Nb4O5 (P42/nmc), C substituting for O (site 2 of 2), 1 in 20 / r2SCAN / lattice constant a: 6.653 Å / lattice constant c: 4.849 Å / mean distance from the doped site to its 4 nearest neighbours: 2.088 Å / change in volume per atom: 0.547 %
AgCoZr4 (P4/mcc), (101) surface plane, 8.3 Å film / r²SCAN+rVV10 / work function: 3.5 eV
In4Pd (P4/nbm), (001) surface plane, 5.8 Å film / r2SCAN (remark: doubtful: the k-mesh, or the interpolation on it, may be too coarse) / work function: 4.1 eV
CaBa (P4/nmm), (100) surface plane, 14.0 Å film / r²SCAN+SOC / density of states within about 0.2 eV of the Fermi level: 1.274 states/eV per atom
Cu2LaSb2 (Cmme), bismuth incorporated on the antimony sublattice (Bi(Sb)) (4-fold site), 1 in 12 / LDA (remark: doubtful: it includes the strain energy of another functional's geometry) / substitution energy: 0.4 eV
lead dioxide (PbO2) (Pnma), hydrogen incorporated on the oxygen sublattice (H(O)) (4-fold site), 1 in 16 / PBEsol / substitution energy: 1.7 eV
GaInPSb (P3m1), tin incorporated on the phosphorus sublattice (Sn(P)), 1 in 9 / optB86b-vdW (remark: doubtful: it includes the strain energy of another functional's geometry) / substitution energy: 1.2 eV
Hg2Cd2SSe3 (R3m), neutral antisite selenium on the sulfur sublattice (Se(S)), 32-atom cell, from the pure elements / HSE06 (remark: doubtful: it includes the strain energy of another functional's geometry) / formation energy: -0.1 eV